First-principles data

Q: What does r2SCAN+rVV10 give for the interface between Be (0001) and YB-ended YB₂ (112̄1)?
A: The work of separation is 3.04 J/m², the work of adhesion (at most twice the metal's surface energy) is 3.04 J/m², the contact angle is 58 degrees and the spacing is 1.46 Å.